Calculated properties

At the r2SCAN+rVV10 level, neutral Se on the Te site in a sheet of InGaSeTe (36-atom cell) (remark: doubtful) shows an IP of 5.31 eV.